HfO2: the (−111) surface of monoclinic HfO2 with 2 F and 1 H added, structure 2b8118 was studied in PBEsol, where its relative energy (starting structure = 0) equals -0.13 eV.

Within PBEsol, Cu: the Cu(111) surface with 1 Cu, 2 O and 1 S added, structure 043a04 is found to have a relative energy (starting structure = 0) of -0.44 eV.

Within r²SCAN, Si: silicon with 3 B added and 4 Si removed, in charge state −1, structure 51e3ad is found to have a relative energy (starting structure = 0) of -0.31 eV.

GaN: GaN with 1 C, 1 Si and 2 H added, and 1 Ga removed, in charge state +2, structure 075f81 was studied in r²SCAN, where its relative energy (starting structure = 0) equals -4.42 eV.

TiN: the TiN(001) surface with 1 Al and 2 H added, structure 376855 was studied in PBEsol, where its relative energy (starting structure = 0) equals -5.20 eV.

SiC: 4H-SiC with 2 Al, 1 C and 1 N added, and 2 Si removed, in charge state −2, structure 7d1283 was studied in PBEsol, where its relative energy (starting structure = 0) equals -0.60 eV.

MgO: MgO with 1 B, 1 O and 2 H added, and 2 Mg removed, in charge state −1, structure 0a50e7 was studied in PBEsol, where its relative energy (starting structure = 0) equals -7.48 eV.

Ru: the Ru(0001) surface with 1 F and 2 Ru added, structure 92f9d5 was studied in PBEsol, where its relative energy (starting structure = 0) equals -0.70 eV.

AlN: AlN with 1 C and 3 O added, and 1 Al and 2 N removed, in charge state −1, structure 9ed55f was studied in PBEsol, where its relative energy (starting structure = 0) equals -7.34 eV.

Within r²SCAN, BN: monolayer hexagonal BN with 2 N removed, structure 1198d6 is found to have a relative energy (starting structure = 0) of -3.48 eV.

Within r²SCAN, MoS2: monolayer MoS2 with 1 Mo and 3 Si added, structure 6b93c5 is found to have a relative energy (starting structure = 0) of -1.62 eV.

Within PBEsol, Al2O3: α-Al2O3 with 4 N added and 2 O removed, in charge state −2, structure d91749 is found to have a relative energy (starting structure = 0) of 2.34 eV.

Within r²SCAN, WS2: monolayer WS2 with 1 S and 3 H added, structure 55f486 is found to have a relative energy (starting structure = 0) of -2.09 eV.

Within PBEsol, ZrO2: monoclinic ZrO2 with 1 N, 1 Ti and 1 H added, and 1 Zr removed, in charge state −2, structure cc2f33 is found to have a relative energy (starting structure = 0) of -2.41 eV.

Within PBEsol, SiO2: α-quartz with 1 B, 1 Na and 1 H added, and 1 O removed, in charge state +2, structure ffbf5c is found to have a relative energy (starting structure = 0) of -3.34 eV.

MoSe2: monolayer MoSe2 with 1 F, 1 Mo and 1 O added, and 1 Se removed, structure 5e9f6b was studied in PBEsol, where its relative energy (starting structure = 0) equals 3.41 eV.